crystal, space group, case, theory, remark, result
Y on Mo's site beside an adatom of H in free-standing monolayer 2H-MoS2, -, -, r2SCAN+rVV10 + SOC, the same atoms are lower as another defect; such values missed their lab check, (1+/0) defect level above the top of the valence band -0.12 eV; donor ionization energy (1+/0) 1.85 eV; vacuum-referenced (+1/0) charge transition level -6.25 eV; acceptor ionization energy (0/1-) 0.81 eV; (0/1-) defect level below the bottom of the conduction band 0.91 eV; vacuum-referenced (0/-1) charge transition level -5.31 eV
ceria (CeO2), "Fm-3m, no. 225", Pd interstitial (Pd_i), DD-RSH-CAM, a lower state may be missing; less sure for a partly filled d or f shell; r2SCAN misplaces the host's 4f levels; this method missed its lab check, (4+/2+) defect level above the top of the valence band 1.59 eV; (4+/2+) defect level below the bottom of the conduction band 3.55 eV; (2+/1+) defect level above the top of the valence band 2.61 eV; (2+/1+) defect level below the bottom of the conduction band 2.53 eV; (1+/0) defect level above the top of the valence band 3.29 eV; donor ionization energy (1+/0) 1.84 eV
m-HfO2, -, "defect pair of a Ca-on-Hf substitution and the O vacancy (CaHf–VO), lowest-energy structure taken separately for each charge", r2SCAN, its two charges lie on unlike sites or axes; not checked against measurements, "acceptor ionization energy (0/1-) 3.49 eV; linear pressure coefficient of ε(0/-1) − E_VBM 5 meV/GPa; d(E_C − E_T)/dp, 0/-1 level 0 meV/GPa"
gamma-InSe, "R3m, no. 160", Au interstitial (Au_i), HSE06, "a lower state may be missing; spin-orbit coupling matters here, and is left out; less sure for a partly filled d or f shell; a charge may not be stable; this method missed its lab check", acceptor ionization energy (0/1-) 1.13 eV; (0/1-) defect level below the bottom of the conduction band 0.01 eV
HfZrO4, "P-1, no. 2", "Ag interstitial (Ag_i), alloy with an ordered atomic arrangement", r2SCAN with HSE06 band edges, a lower state may be missing; less sure for a partly filled d or f shell; the carriers may be the host's own; an unsure finite-size correction; the host's gap may be too narrow, (3+/2+) defect level above the top of the valence band 1.29 eV; (3+/2+) defect level below the bottom of the conduction band 4.09 eV
bixbyite In2O3, -, "defect pair of a Sn-on-In substitution and the In vacancy (SnIn–VIn), In sites: CN = 6 to O, d_avg = 2.18 Å, and CN = 6 to O, d_avg = 2.19 Å, M = 1 μB (q = +1), 0 μB (q = 0)", HSE06, one charge is never the lowest (negative U), (1+/0) defect level above the top of the valence band 1.90 eV; donor ionization energy (1+/0) 0.71 eV
diamond cubic Si, Fd-3m, "In on Si's site next to Sn on Si's site, net spin 1 μB at charge 0 and 0 μB at charge -1", HSE06, the pair isn't bound at some charges, acceptor ionization energy (0/1-) 0.37 eV; (0/1-) defect level below the bottom of the conduction band 0.77 eV
corundum-type Ga2O3, -, Ag interstitial (Ag_i), DD-RSH-CAM + a hydrogenic model with r2SCAN's band mass, a lower state may be missing; less sure for a partly filled d or f shell; the host's gap may be too wide; this method missed its lab check, (1+/0) defect level above the top of the valence band 5.87 eV; donor ionization energy (1+/0) 0.02 eV